Simulation summary

According to r²SCAN + SOC, HgThCl6 [R-3] has a hole-band spin splitting of 0.00 meV, a spin-splitting coefficient αVB of 0.00 eV Å, a spin-splitting energy ΔE (CB) of 0.00 meV and a conduction-band spin-splitting coefficient α of 0.00 eV Å.
At the r2SCAN level, Hf2MoAu [P4/mmm] shows a shortest Hf–Mo distance of 2.84 Å and a shortest Hf–Au distance of 2.95 Å.
According to r2SCAN, Ni9Zn2Ga [P4/mmm] has a real part of the dielectric function at 633 nm of -11 and a dielectric loss factor ε″ at 633 nm wavelength of 21.
At the r2SCAN level, SrFeAl11 [C2/m] shows a ρλ figure of merit along the worst transport axis of 31.8 ×10⁻¹⁶ Ω m².
At the r2SCAN level, La3Co [Cmcm] shows a ρλ figure of merit along the worst transport axis of 23.5 ×10⁻¹⁶ Ω m² and a current spin polarisation P of -1 %.
At the r2SCAN level, TiPd3In [C2/c] shows a n(In 5p) per atom summed over filled states of 2.4 and an occupied In 5p band center relative to the Fermi level of -3.33 eV.
According to r2SCAN, lanthanum silver oxysulfide [P4/nmm] has a shortest La–O distance of 2.38 Å and a shortest Ag–S distance of 2.68 Å.
At the r²SCAN+rVV10 level, Sc2PTe2 [R-3m] shows a principal EFG component Vzz at the Sc site of -0.95 ×10²¹ V/m², a quadrupole asymmetry parameter for scandium of 0.00, a magnitude of the Sc quadrupole coupling constant of 5.06 MHz, a position of the highest-frequency peak in the scandium NQR spectrum of 1.08 MHz, a principal EFG component Vzz at the P site of -0.51 ×10²¹ V/m² and a quadrupole asymmetry parameter for phosphorus of 0.00.
At the r²SCAN + SOC level, Li2UZrO6 [R3] shows a hole-band spin splitting of 73 meV, a spin-splitting energy ΔE (CB) of 18 meV and a conduction-band spin-splitting coefficient α of 0.08 eV Å.
At the r2SCAN level, Co13Ni3 [Amm2] shows a cell volume per atom of 10.6 Å3/atom.
At the r2SCAN level, Mg14ZnSn [Amm2] shows a cell volume per atom of 22.0 Å3/atom.
At the r2SCAN level, Sc4NbRu5 [P4/mmm] shows a 400–700 nm absorption cross section per volume of a sphere in water in the small-particle limit of 12 μm²/μm³ and a 700–1350 nm absorption cross section per volume of a sphere in water in the small-particle limit of 6.9 μm²/μm³.
At the r2SCAN level, Ca2AgAu3Sn4 [P-4m2] shows a mean Bader effective charge QB of Ca of 1.47 e, a mean Bader effective charge QB of Ag of -0.37 e, a mean Bader effective charge QB of Au of -1.12 e and a mean Bader effective charge QB of Sn of 0.20 e.
According to r2SCAN, Hf2Co12B7 [P-6] has a cell volume per atom of 9.3 Å3/atom.
At the r²SCAN+rVV10 level, Rb2CuCl7 [I4/mmm] shows a mean Bader effective charge QB of Rb of 0.90 e, a mean Bader effective charge QB of Cu of 1.00 e and a mean Bader effective charge QB of Cl of -0.40 e.
According to r2SCAN, RbNaPtF6 [P312] has a magnitude of the Na quadrupole coupling constant of 1.89 MHz, a position of the highest-frequency peak in the sodium NQR spectrum of 0.946 MHz, a principal EFG component Vzz at the F site of 21.1 ×10²¹ V/m² and a quadrupole asymmetry parameter for fluorine of 0.07.
According to r²SCAN+rVV10, TeSe2 [P21/c] has a conduction-band effective mass of 0.57 mₑ.
At the r2SCAN level, Ca12Ag6In [Im-3] shows a cell volume per atom of 30.7 Å3/atom.
According to r2SCAN, TlZr2TaO8 [Cmmm] has an average Bader volume of Tl of 15.3 Å3, an average Bader volume of Zr of 10.3 Å3, an average Bader volume of Ta of 9.0 Å3 and an average Bader volume of O of 13.8 Å3.
At the r²SCAN shifted to the HSE06 gap level, TlCuZrSeS2 [Cmcm] shows a refractive index at 589 nm for light polarized along a of 3.35, a refractive index for 589 nm light polarised parallel to the b-axis of 3.09 and a n (E ∥ c, λ = 589 nm) of 4.07.
According to r²SCAN+rVV10, Ca6Bi3P [P21/c] has an E_hull of 63 meV per atom, a crystal binding energy relative to isolated atoms of 3.52 eV/atom, a mass density of 4.41 g/cm^3 and an energy of formation including the spin-orbit interaction of -1.062 eV/atom.
According to r2SCAN, La2CoIn [P4/mmm] has a plasma frequency ωp of 3.81 eV, a root mean square (RMS) electron velocity on the Fermi surface of 4.97 ×10⁵ m/s, a ρ0 × λ of 17.9 ×10⁻¹⁶ Ω m², a plasma frequency along the direction where it is lowest of 3.40 eV, a maximum plasma frequency of 4.00 eV and a product of bulk resistivity and mean free path (ρ0λ) along the optimal axis of 15.7 ×10⁻¹⁶ Ω m².
At the r2SCAN level, Rh2NbIn [P4/mmm] shows a mean Bader effective charge QB of Rh of -0.88 e, a mean Bader effective charge QB of Nb of 1.19 e and a mean Bader effective charge QB of In of 0.56 e.
At the r²SCAN+rVV10 shifted to the HSE06 gap level, Tl2LaBiSe4 [P2/m] shows a refractive index at 589 nm for light polarized along a of 3.91, a RI (λ = 589 nm, ⊥ ab plane) of 4.07 and a refractive index for 589 nm light polarised parallel to the b-axis of 4.16.